Computed values

According to r²SCAN + spin-orbit coupling, Pd2MnIn [No. 47] has an orbital contribution to the Mn magnetic moment with spins oriented along the c axis of 0.012 Bohr magnetons and a Mn orbital moment for magnetization along the b axis of 0.013 Bohr magnetons.